{"formula": "free sheet of graphene", "case": "recoil ejection of C from the surface, kick 25° from the outward normal at a random open azimuth to the C atom, which has 3 C-C bonds to the surface and is outermost, 3.91 nm² cell at 0 K, one trajectory after a recoil of 22.07 eV", "xc": "r2SCAN molecular dynamics", "greatest force pulling the C back [eV/Å]": 8.37, "rise of the C at the greatest force [Å]": 1.08, "angle of its flight from the normal (as the C comes clear) [degrees]": 22, "kinetic energy of its lateral motion (as the C comes clear) [eV]": 0.31, "kinetic energy of the slab (as the C comes clear) [eV]": 2.51, "largest displacement in the slab (as the C comes clear) [Å]": 0.85}
{"formula": "ZrO2", "sg": "Pca21", "case": "interstitial Cl atom (Cl_i)", "xc": "HSE06", "remark": "a lower state may be missing; the guest may have taken a host atom's site; a charge may not be stable; the host's gap may be too narrow; this method missed its lab check", "transition level above valence band (-1/-2) [eV]": 4.92, "transition level below conduction band (-1/-2) [eV]": 0.61}
{"formula": "aqueous conversion of [Fe(C6H5O7)(OH)(H2O)2]²⁻ (octahedral, quintet, ligand bound by 1 alcohol OH and 2 carboxyl O, protonated at coordinated alcohol O) to [Fe(C6H5O7)(OH)(H2O)3]²⁻ (octahedral, quintet, ligand bound by 1 alcohol OH and 1 carboxyl O, protonated at coordinated alcohol O)", "case": "balanced by liquid water; ligand, in any protonation state: citrate", "xc": "ωB97M-V/SMD//B3LYP-D4 with no outer waters", "remark": "not checked against measurements", "standard Gibbs energy change at 25 °C [kJ/mol]": 31.7}
{"formula": "Ru(Me-amd)2(CO)2 adsorbed on Al-terminated RuAl(100)", "case": "Me-amd: N,N'-dimethylacetamidinate", "xc": "detailed balance with unit sticking on optB88-vdW//rev-vdW-DF2", "remark": "the same calculation in rev-vdW-DF2 missed its lab check on binding energies", "log10 of the desorption rate constant in s⁻¹ (300 °C)": 0.8}
{"formula": "fluorinated wurtzite ZnO(0001) at a bridging F density of 5.6 per square nanometre", "case": "etch step *ZnF2 + HCl(g) → *ZnF2-Cl + H (on 1 F), where Cl is shared with Zn (HCl splitting its H-Cl bond), computational cell spanning 1.08 nm² in the surface plane", "xc": "HSE06-D3(BJ)//r2SCAN+rVV10", "remark": "not checked against measurements; other bonds change too; the polar slab has an unscreened field; the product isn't quite the equation's", "reaction energy (from the separated reactants to the product) [eV]": -1.21}
{"formula": "amorphous Ga-Zn oxide (Ga:Zn = 1:2)", "case": "O atom (bonded to 1 Ga and 3 Zn at 1.84 to 2.14 Å), defect-free, quenched sample 4", "xc": "r2SCAN", "remark": "such values missed their lab check; a learned potential made the glass", "quadrupole coupling C_Q of ¹⁷O [MHz]": -1.55, "field-gradient asymmetry η": 0.15}
{"formula": "[GaI2(H2O)4]⁺(aq)", "case": "octahedral coordination, spin singlet", "xc": "ωB97M-V/SMD//B3LYP-D4 with 12 explicit outer waters", "total intrinsic atomic orbital charge on the outer waters [e]": 0.52}
{"formula": "BN", "sg": "F-43m", "case": "C on B's site next to interstitial H, charge -1, spin 1/2, about Cs symmetry, nucleus: B with 4 N at 1.49 to 1.59 Å, 2.38 Å from the atom with the most spin", "xc": "r2SCAN on HSE06 geometries", "remark": "this charge is never the stable one; in a test radical the isotropic part was over 25% off the all-electron value", "isotropic ¹¹B hyperfine coupling a [MHz]": 4.24, "axial ¹¹B hyperfine coupling b (A∥ = a + 2b) [MHz]": 1.82}
{"formula": "a-InGaZnO4 (6.9 OH/nm²)", "case": "Sn atom (in C4H13N2OSn; bonded to O and 2 N, and to 3 O of the surface) of the adsorbed product of the step O-Sn(NMe2)3* + H2O → O-Sn(NMe2)2(OH)* + HNMe2 (earlier: Sn(NMe2)4 binds at O-H and loses NMe2 as HNMe2), at a coverage of 0.86/nm²", "xc": "r2SCAN on r2SCAN+rVV10 geometries", "remark": "one small patch, and a learned potential made the glass; the surface is metastable, as it has a lower form; the product may have lower forms", "Bader charge of Sn (ground state) [e]": 2.37, "Bader charge of Sn (with the core hole, counting its charge) [e]": 2.61, "adsorbate's gain of Bader electrons with the core hole (which overstates the charge transfer)": 0.33}
{"formula": "rutile-phase GeO2 (space group P42/mnm) with 3.12% of the O atoms replaced by F (2.2×10²¹ cm⁻³)", "case": "periodic neutral impurities, r2SCAN lattice of the undoped host, spin-orbit coupling neglected", "xc": "LAK on r2SCAN geometries", "remark": "not checked against measurements", "Fermi level above the conduction band edge (undoped host with as many electrons in jellium) [eV]": 1.550}
{"formula": "vapor-phase ligand metathesis of Pt(CH3)2(CO)2 with SiCl(CH3)3 giving Pt(CH3)Cl(CO)2 and Si(CH3)4", "xc": "transition-state theory with Eckart tunneling on PW6B95-D3(BJ)//ωB97X-D3(BJ)", "remark": "not checked against measurements", "log10 of the rate constant in cm³ molecule⁻¹ s⁻¹ (100 °C, high-pressure limit)": -43.7, "log10 of the rate constant in cm³ molecule⁻¹ s⁻¹ (200 °C, high-pressure limit)": -37.8, "log10 of the rate constant in cm³ molecule⁻¹ s⁻¹ (300 °C, high-pressure limit)": -33.9, "log10 of the rate constant in cm³ molecule⁻¹ s⁻¹ (400 °C, high-pressure limit)": -31.1}
{"formula": "the aqueous conversion of [Bi(C6H6O7)(H2O)5]⁺ (distorted dodecahedral, singlet, ligand bound by 1 alcohol OH and 2 carboxyl O, protonated at carboxyl O and coordinated alcohol O) to [Bi(C6H6O7)(H2O)3]⁺ (pentagonal pyramidal, singlet, ligand bound by 1 alcohol OH and 2 carboxyl O, protonated at carboxyl O and coordinated alcohol O)", "case": "balanced by liquid water; ligand, in any protonation state: citrate", "xc": "r2SCAN-D4/SMD//B3LYP-D4 with no outer waters", "remark": "not checked against measurements", "standard Gibbs energy change at 25 °C [kJ/mol]": 2.8}
{"formula": "amorphous phase of SnO2", "case": "one Ar atom, at the minimum-energy site of one simulation cell, centre 1.42 Å from the closest atom of the guest-free glass, closest contact Ar···O = 2.47 Å", "xc": "PBE0-D3(BJ) on r2SCAN+rVV10 geometries", "remark": "not checked against measurements; a learned potential made the glass; bonds of the glass change", "solution energy (from the free gas, negative if bound) [eV]": 1.78}
{"formula": "amorphous phase of GeO2", "case": "reaction Ge-O + CH3OH → Ge-OCH3 + H-O of one molecule with one Ge-O bond, single typical site: bond length 1.76 Å, Ge under attack with 4 O neighbors, departing O with 2 Ge neighbors and a bond angle of 116°", "xc": "PBE0-D3(BJ) on r2SCAN+rVV10 geometries", "remark": "the same calculation in r2SCAN+rVV10 missed its lab check on reaction energies; a learned potential made the glass", "reaction energy (from the free gas and the empty glass, negative if favourable) [eV]": 0.42}
{"formula": "single W atom on suspended single-layer 1T-HfS2 with one V_S in the top face", "xc": "HSE06+rVV10 on r2SCAN+rVV10 geometries", "remark": "the same calculation in r2SCAN+rVV10 missed its lab check", "energy relative to an adatom on the pristine sheet (at its deepest site) [eV]": -0.69}
{"formula": "bare Pd(111) surface", "case": "ordered monolayer of the phosphonic acid C18H39O3P (R-PO(OH)2 → RPO3H* + ½ H2, R = octadecyl), 5.09 × 10¹⁴ molecules/cm², 1 per cell", "xc": "BEEF-vdW on rev-vdW-DF2 geometries", "remark": "not checked against measurements; r2SCAN+rVV10's magnetism here may be an artefact", "reaction energy per molecule (from the uncoated surface and the gas, negative if favourable) [eV]": -1.06, "work function of the uncoated surface [eV]": 5.48}
{"formula": "4H-SiC", "case": "interstitial Rh atom (Rh_i), 4H, q = +1, S = 1, approx. C3v", "xc": "HSE06", "remark": "the ground state is unsure", "net spin on all the C atoms [electrons]": 0.51, "net spin on all the Rh atoms [electrons]": 1.11, "net spin on all the Si atoms [electrons]": 0.37}
{"formula": "amorphous oxide of In and Ga in the atomic ratio 1:5", "case": "O atom (bonded to 1 In and 2 Ga; 3.51 Å from the defect) at interstitial H (charge -1; as a hydroxyl; nearest metals Ga at 2.2 Å, Ga at 2.4 Å, In at 2.7 Å, In at 3.0 Å and Ga at 3.2 Å)", "xc": "r2SCAN", "remark": "not checked against measurements; a learned potential made the glass; metals trap two of the electrons, and in HSE06 such forms are almost never as stable as charge +1; includes a lasting rearrangement of the glass; without the cell's charged background, about 0.2 eV higher per unit of positive charge; with the core hole its sign may differ", "initial-state O 1s binding-energy shift (relative to its element's mean in the defect-free film) [eV]": -0.02, "initial-state O 1s binding-energy shift (relative to the same atom without the defect) [eV]": 0.21}
{"formula": "polar orthorhombic (Pca21) HfO2 with Y on 6.25% of the cation sites and Nb on 6.25% of the cation sites", "case": "clamped to the polar phase's (001) plane at -2% biaxial strain, in its own lowest orientation, one quasi-random Hf28Y2Nb2O64 cell", "xc": "r2SCAN+rVV10", "effective coordination number of O": 3.4, "mean bond length of O [Å]": 2.126}
{"formula": "α-Al2O3", "sg": "R-3c", "case": "La–Zn defect pair (LaAl–ZnAl), charge 0, spin 1/2, about C1 symmetry, nucleus: Al with 6 O at 1.80 to 1.98 Å, 1.97 Å from the atom with the most spin", "xc": "HSE06", "remark": "the isotropic part lacks core polarization", "principal ²⁷Al hyperfine value (smallest in size) [MHz]": -13.2, "principal ²⁷Al hyperfine value (middle in size) [MHz]": -14.7, "principal ²⁷Al hyperfine value (largest in size) [MHz]": -15.5}
{"formula": "rock-salt MgO", "case": "Ti–vacancy defect pair (TiMg–VO), charge 0, spin 1, about C4v symmetry, nucleus: Mg with 5 O at 2.09 to 2.12 Å, 2.9 Å from the atom with the most spin, mean of 4 alike", "xc": "PBEsol on HSE06 geometries", "remark": "the isotropic part lacks core polarization", "isotropic ²⁵Mg hyperfine coupling a [MHz]": -3.23, "axial ²⁵Mg hyperfine coupling b (A∥ = a + 2b) [MHz]": -0.50}
{"formula": "polar o-phase (Pca21) HfO2 (100) film with 4 layers of metal ions and vacuum on both sides", "case": "bulk P along [001], H2O surface density of 2 per 25 Å² on each of the two faces", "xc": "r2SCAN on r2SCAN+rVV10 geometries", "remark": "the same calculation in r2SCAN+rVV10 missed its lab check", "surface energy (mean of both faces, relative to the crystal and free H2O at 0 K) [J/m²]": -0.10}
{"formula": "interstitial H in amorphous Sn-Zn oxide (Sn:Zn = 2:1)", "case": "mean over sites", "xc": "HISS + transition-state theory with r2SCAN prefactors", "remark": "a learned potential made the glass; not checked against measurements; in r2SCAN it would probably ionise first at most sites; a larger cell would probably lower r2SCAN's barrier at some sites", "log10 of the lowest-barrier hop's rate per second (charge -1, H moves among the metals, at 100 °C)": 1.2, "log10 of the lowest-barrier hop's rate per second (charge -1, H moves among the metals, at 250 °C)": 4.6, "log10 of the lowest-barrier hop's rate per second (charge -1, H moves among the metals, at 400 °C)": 6.5}
{"formula": "Aurivillius-phase SrBi2Ta2O9", "sg": "Cmc21", "case": "interstitial F atom (F_i)", "xc": "r2SCAN", "remark": "the guest may have taken a host atom's site; this charge state isn't settled", "Bader charge of the F atom (defect charge +5) [e]": -0.77}
{"formula": "amorphous oxide of In and Zn in the atomic ratio 1:5", "case": "In atom (bonded to 5 O; 3.60 Å from the defect) at an O vacancy holding one H (charge +1; as H on metal; the missing O was bonded to 4 Zn; nearest metals Zn at 1.9 Å, Zn at 2.0 Å, Zn at 2.1 Å, Zn at 2.1 Å and Zn at 3.5 Å)", "xc": "HSE06 on r2SCAN geometries", "remark": "such values missed their lab check, which had only other elements; a learned potential made the glass", "quadrupole coupling C_Q of ¹¹⁵In [MHz]": -163}
{"formula": "(La, Ta) co-doped monoclinic HfO2 (P21/c) with 6.25% La and 6.25% Ta on the cation sites", "case": "ε_xx = ε_yy = 0% referred to the polar phase's (001) plane, this phase's own lowest-energy orientation, one SQS realization, Hf28La2Ta2O64", "xc": "r2SCAN+rVV10", "mean in-plane stress (positive if tensile) [GPa]": -0.8}
{"formula": "rearranged fluorinated hex-La2O3(0001) with F, F-substituted at 0.8 O per nm² (2 F per O)", "case": "simulation cell with a 1.20 nm² cross-section parallel to the surface", "xc": "r2SCAN+rVV10", "mean Bader charge before the modification (surface La bonded to 1 F of the added atoms) [e]": 2.20, "mean Bader charge after the modification (surface La bonded to 1 F of the added atoms) [e]": 2.22, "mean length of the intact back bonds to F, O before the modification (surface La bonded to 1 F of the added atoms) [Å]": 2.450, "mean length of the intact back bonds to F, O after the modification (surface La bonded to 1 F of the added atoms) [Å]": 2.450}
{"formula": "ZnS", "sg": "F-43m", "case": "stretched along [110], otherwise unconstrained", "xc": "RPBE", "true tensile stress (at 15% tensile strain) [GPa]": 8.62, "true tensile stress (at 17.5% tensile strain) [GPa]": 9.18, "true tensile stress (at 20% tensile strain) [GPa]": 9.53, "true tensile stress (at 22.5% tensile strain) [GPa]": 9.72, "true tensile stress (at 25% tensile strain) [GPa]": 9.74, "true tensile stress (at 27.5% tensile strain) [GPa]": 9.65}
{"formula": "Zn vacancy with added H near the interface of amorphous Al2O3 on ZnO(11-20)", "case": "in the ZnO, 2.3 Å away from interface 1", "xc": "r2SCAN", "remark": "one site in one model; not checked against measurements", "passivation reaction energy (negative if exothermic) exchanging atoms with H2 molecules (Fermi level at mid-gap of ZnO) [eV]": -2.61}
{"formula": "reaction TaH(NH2)Cp2* → TaHCp2(NH)* + H* on N-terminated ε-TaN(10-11)", "xc": "rev-vdW-DF2", "remark": "this method missed its lab check; an adsorbate's ring lies on the surface, and has nearly left its metal", "activation barrier from the adsorbed reactant [eV]": 0.62}
{"formula": "Ni", "sg": "Fm-3m", "case": "Ta migration by the vacancy mechanism, path: the lowest for long-range travel, on Ni's site, paired with a vacancy of Ni", "xc": "RPBE", "remark": "this method missed its lab check", "migration barrier at a hydrostatic volume change of -1.5% [eV]": 1.027, "migration barrier at a hydrostatic volume change of +1.5% [eV]": 0.956, "migration barrier at -2% biaxial strain in the (111) plane in the most favourable orientation [eV]": 1.044, "migration barrier at +2% biaxial strain in the (111) plane in the most favourable orientation [eV]": 0.925, "migration barrier at -1% strain under uniaxial stress along [100] in the most favourable orientation [eV]": 0.953, "migration barrier at +1% strain under uniaxial stress along [100] in the most favourable orientation [eV]": 0.928}
{"formula": "α-cristobalite SiO2(101) surface with 4.9 single silanol groups per nm²", "case": "band of the Si-O stretch of OH bonded to Si (mixed with the bend of OH bonded to Si; motion of the slab's own bonds; the lower in wavenumber of 2 such; one mode per cell) at the reacting site after the step O-H* + Hf(MeCp)2Me(OMe) → O-Hf(MeCp)Me(OMe)* + MeCpH, cell covering 1.6 square nanometres", "xc": "PBEsol", "remark": "the product may have lower forms", "mean length of the stretching bonds [Å]": 1.635}